Computed values

Calculations on TaCu5 (space group P-62m) with ADP (force field) (remark: doubtful: it relaxed to a cell whose proportions differ from the given one's by over 8%; without LO-TO splitting) yield a highest zone-center phonon frequency of 263 cm⁻¹.
Calculations on PtNiSi (space group P4/nmm, no. 129) with optB88-vdW yield a density of states within about 0.2 eV of the Fermi level of 0.116 states/eV per atom.
With GW (G₀W₀@PBEsol), we obtain for RbLaO2 (space group R-3m, no. 166) a computed smallest direct gap of 4.791 eV.
With rMS-RPBEl, we obtain for RaIrPdSe6 (space group P-6m2, no. 187) (remark: doubtful: the cell's symmetry or starting geometry may have kept it from a lower structure) a volume of 28.3 Å³ per atom.
Calculations on Sn2Ge2SSe3 (space group I4/mmm, no. 139) (at 4 GPa) with MS-PBEl yield a reflectance at 589 nm of 66.18 %, a refractive index at 589 nm of 4.889, an extinction coefficient at 589 nm of 4.812, a refractive index at 193 nm of 0.995 and an extinction coefficient at 193 nm of 1.653.
With PET-OMAD-S (machine-learned potential), we obtain for Ag2Cu4Pt (space group Imm2, no. 44) (+3.6% uniaxial strain along [100]) a volume of 13.5 Å³ per atom.
Calculations on WFe2Ni (space group P4/mmm, no. 123) with DFT (r2SCAN) yield a density of states within about 0.2 eV of the Fermi level of 0.521 states/eV per atom, a mean Fermi velocity of 3.699 10⁵ m/s, a spin polarisation near the Fermi level of -39.64 % and a largest spin moment on one atom of 1.754 μB.
With rev-vdW-DF2, we obtain for Ti3SSe3Te2 (space group P3m1) a volume of 22.8 Å³ per atom.